{"compound": "monoclinic BaPdSeS", "space_group": "#11", "method": "ωB97X", "remark": "doubtful: it includes the strain energy of another functional's geometry", "alloy formation enthalpy from the Cmcm parent compounds BaPdS₂ and BaPdSe₂ [meV per atom]": 4.936}
{"compound": "monoclinic Ba₂Pd₂Se₃S", "space_group": "#6", "method": "ωB97X", "remark": "doubtful: it includes the strain energy of another functional's geometry", "alloy formation enthalpy from the Cmcm parent compounds BaPdS₂ and BaPdSe₂ [meV per atom]": 6.328}